Simulation summary

Formula	Space group	Theory	Density [g/cm³]	Mean distance to the nearest neighbour [Å]	Lattice constant a [Å]	Lattice constant c [Å]	Mean distance from Sc to its 16 nearest neighbours [Å]	Mean distance from Y to its 16 nearest neighbours [Å]
Y<sub>3</sub>ScRu<sub>6</sub>Ni<sub>2</sub>	R3m, #160	r2SCAN	8.599	2.739	5.187	25.75	3.073	3.094